Computed values

According to r2SCAN+rVV10, Br$_{6}$CeSr (C2/m) has a formation energy from the elements of -1.96 eV/atom.